Calculated properties

PBE+D3(BJ) run on SnS₂ (Fd3̄m) (remark: doubtful) finished: average high-frequency dielectric constant = 7.367; vs expt.: SnS2 (P-3m1): electronic permittivity = 7.6 (in the basal plane, infrared reflectivity)
PBE+D3(BJ) run on SrHgPBr (Pmm2), +1% uniaxial strain parallel to [010] (remark: doubtful) finished: average high-frequency dielectric constant = 7.713, mean long-wavelength refractive index = 2.777